Simulation summary

We ran r2SCAN on O bound to the V vacancy in cubic C1 V1 (Fm3̄m) (O adjacent to 5 V, with C of the host shifted off the regular lattice sites) (remark: run without spin, though r2SCAN would give the crystal moments) and found that its shortest oxygen-vanadium distance is 2.06 Å, its off-centre distance of oxygen from the closest ideal carbon site (vacated) is 0.13 Å and its d(O–nearest vacant V site) is 2.2 Å.